DFT results

At the r2SCAN+SOC level, Na2N2O3·H2O in Pbcm shows a valence-band spin splitting of 0.00 meV, a linear spin-splitting coefficient for holes of 0.00 eV Å, a SOC-induced conduction-band spin splitting of 0.00 meV and a spin-splitting parameter α of the conduction band of 0.00 eV Å.
At the r2SCAN+SOC level, KPbIF2 in Cmcm shows a valence-band spin splitting of 0.00 meV, a linear spin-splitting coefficient for holes of 0.00 eV Å, a SOC-induced conduction-band spin splitting of 0.00 meV and a spin-splitting parameter α of the conduction band of 0.00 eV Å.
According to r2SCAN+SOC, AgSnSbTe3 in P21/m has a valence-band spin splitting of 0.00 meV, a linear spin-splitting coefficient for holes of 0.00 eV Å, a SOC-induced conduction-band spin splitting of 0.00 meV and a spin-splitting parameter α of the conduction band of 0.00 eV Å.
At the r2SCAN+SOC level, silver niobium oxide (Ag2Nb4O11) in R3c shows a valence-band spin splitting of 0.00 meV and a SOC-induced conduction-band spin splitting of 24 meV.
At the r2SCAN+SOC level, cadmium technetium oxide (CdTc2O8) in P-3m1 shows a valence-band spin splitting of 0.00 meV, a linear spin-splitting coefficient for holes of 0.00 eV Å, a SOC-induced conduction-band spin splitting of 0.00 meV and a spin-splitting parameter α of the conduction band of 0.00 eV Å.
According to r2SCAN+SOC, Mg3TeO6 in P21/c has a valence-band spin splitting of 0.00 meV, a linear spin-splitting coefficient for holes of 0.00 eV Å, a SOC-induced conduction-band spin splitting of 0.00 meV and a spin-splitting parameter α of the conduction band of 0.00 eV Å.
According to r2SCAN+SOC, C12H22Si2 in P21/c has a valence-band spin splitting of 0.00 meV, a linear spin-splitting coefficient for holes of 0.00 eV Å, a SOC-induced conduction-band spin splitting of 0.00 meV and a spin-splitting parameter α of the conduction band of 0.00 eV Å.
At the r2SCAN+SOC level, Tl6I5Br in C2/m shows a valence-band spin splitting of 0.00 meV, a linear spin-splitting coefficient for holes of 0.00 eV Å, a SOC-induced conduction-band spin splitting of 0.00 meV and a spin-splitting parameter α of the conduction band of 0.00 eV Å.
According to r2SCAN+SOC, LaP3O9·3H2O in P-6 has a valence-band spin splitting of 0.00 meV and a SOC-induced conduction-band spin splitting of 8 meV.
According to r2SCAN+SOC, (H3O)SO3Cl in Pnma has a valence-band spin splitting of 0.00 meV, a linear spin-splitting coefficient for holes of 0.00 eV Å, a SOC-induced conduction-band spin splitting of 0.00 meV and a spin-splitting parameter α of the conduction band of 0.00 eV Å.
According to r2SCAN+SOC, Sr2Mg2Sb3 in C2/m has a valence-band spin splitting of 0.00 meV, a linear spin-splitting coefficient for holes of 0.00 eV Å, a SOC-induced conduction-band spin splitting of 0.00 meV and a spin-splitting parameter α of the conduction band of 0.00 eV Å.
According to r2SCAN+SOC, Al2Ge2O7 in C2/c has a valence-band spin splitting of 0.00 meV, a linear spin-splitting coefficient for holes of 0.00 eV Å, a SOC-induced conduction-band spin splitting of 0.00 meV and a spin-splitting parameter α of the conduction band of 0.00 eV Å.
At the r2SCAN+SOC level, SrV2TeO8 in C2/m shows a valence-band spin splitting of 0.00 meV, a linear spin-splitting coefficient for holes of 0.00 eV Å, a SOC-induced conduction-band spin splitting of 0.00 meV and a spin-splitting parameter α of the conduction band of 0.00 eV Å.
According to r2SCAN+SOC, cesium gold chloride (Cs2AuCl5) in I4mm has a valence-band spin splitting of 3 meV and a SOC-induced conduction-band spin splitting of 0.00 meV.
At the r2SCAN+SOC level, Ca2P2Se6 in R-3 shows a valence-band spin splitting of 0.00 meV, a linear spin-splitting coefficient for holes of 0.00 eV Å, a SOC-induced conduction-band spin splitting of 0.00 meV and a spin-splitting parameter α of the conduction band of 0.00 eV Å.
According to r2SCAN+SOC, rubidium magnesium hafnium oxide (Rb2MgHf2O6) in R-3 has a valence-band spin splitting of 0.00 meV, a linear spin-splitting coefficient for holes of 0.00 eV Å, a SOC-induced conduction-band spin splitting of 0.00 meV and a spin-splitting parameter α of the conduction band of 0.00 eV Å.